DFT results

| compound | space group | theory | remark | formation energy referenced to the P4/mmm phases of AlCo2Ni and AlRh2Ni [meV/atom] |
|---|---|---|---|---|
| AlCoRhNi | Pmmm | HSE06 | doubtful: the cell and its end members may not have kept one structure | -118.1 |
| Al2Co3RhNi2 intermetallic | Fmmm | N12 | doubtful: the cell and its end members may not have kept one structure | 37.14 |